DFT results

When the CoMn$_{2}$Ge(001) surface (Imm2) (top layer MnCo, then MnGe) is calculated with r2SCAN, the work function Φ is 4.03 eV.
When the Zn$_{5}$Dy(0001) surface (P6/mmm) (top layer DyZn$_{2}$, then 3 Zn) is calculated with r2SCAN, the work function Φ is 4.29 eV.
When the Al$_{4}$ScY(100) surface (F-43m) (top layer Sc, then 2 Al) is calculated with r2SCAN, the work function Φ is 3.25 eV.
We ran r2SCAN on the (010) surface of Mg8ZnGa2 (C2/m) (ending in Mg8ZnGa2 over Mg8ZnGa2) and found that its work function Φ is 3.84 eV.
We ran r2SCAN on the Sn$_{2}$AuLi$_{2}$(001) surface (I4$_{1}$/amd) (top layer a half layer of Au, then LiSn) and found that its work function Φ is 4.32 eV.
When the (112) surface of YTiRuSi2 (I-4m2) (ending in Si over YTiRu) is calculated with r2SCAN, the work function Φ is 4.18 eV.
When the TiAl3-type Ni$_{3}$Ta(101) surface (top layer Ni, then Ta) is calculated with r2SCAN, the work function Φ is 4.70 eV.
When the (110) surface of Cr3IrN (Pm-3m) (ending in half a plane of Cr over CrIrN) is calculated with r2SCAN, the work function Φ is 3.86 eV.